Calculated properties

- BaLu2O4 [Fd-3m]: LDA V/N 16.0 A^3/atom
- BaIn2Te4 [Cccm], compare: elements: PBEsol DFT energy gap at the PBEsol level 0.85 eV
- Ga4AlAs5 [Cmc21]: HSE06 calculated energy band gap 1.68 eV [measured: Al0.2Ga0.8As (alloy, F-43m): band gap 1.7 eV (film, host layers of quantum well solar cell)]
- Hf2Ni [I4/mcm]: r2SCAN mass per unit volume 12.98 g/cm^3, formation energy with respect to competing phases 13 meV per atom, E_coh 6.11 eV/atom, DOS(EF) 0.65 per eV per atom
- Cu2SiSe3 [Cc]: r2SCAN ΔHf -0.35 eV/atom
- ZnTe grown at 420 °C (anion share 0.6) with Cu at a doping level of 10^16.7 cm⁻³: r2SCAN (remark: an upper limit) log₁₀(compensating charge density/cm⁻³) 12
- ThZr2W3Re3 [P-3m1], (0001) surface: r2SCAN specific surface energy 1.91 J m-2
- SiC: 4H-SiC with 2 C and 1 O added, and 1 Si removed, structure ca16c4: PBEsol E − E_initial -4.06 eV
- Co2ZnGa [I4/mmm]: r2SCAN ΔHf -0.07 eV/atom
- aluminum arsenate [Cmmm]: r2SCAN+rVV10 DOS effective mass of electrons mde 0.35 m_e, electron effective mass in the lightest direction 0.28 m_e, maximum directional electron effective mass 0.56 m_e, energy separation to the next conduction band at the CBM 3.58 eV, hole DOS mass 1.33 m_e, effective hole mass mh* along the direction of smallest mass 1.04 m_e
- ordered Ba0.5Sr0.5TiO3 [Fm-3m]: r2SCAN V/N 12.3 A^3/atom
- HfNi2Ge2 [I4/mmm]: r2SCAN net spin moment 0.00 μB/atom